DFT results

the reaction HCOOH* → COOH* + H* on Ru(0001) precovered with 5.9 CO per nm², 1.02 nm² cell by r²SCAN+rVV10//rev-vdW-DF2 (remark: the same calculation in rev-vdW-DF2 missed its lab check on clean surfaces' barriers; the barrier may be too high, as the path starts above the reactants' lowest state; any barrier to entering the layer is left out) -> E_TS relative to the gas-phase reactant -0.84 eV